{"compound": "orthorhombic Ba2LaRuS3O3", "space_group": "Fmm2", "method": "SevenNet-l3i5 (machine-learned potential)", "remark": "doubtful: the cell and its end members may not have kept one structure", "E_mix (ref. Ba2LaRuO6 and Ba2LaRuS6, both Fm-3m) [meV atom⁻¹]": 46.08}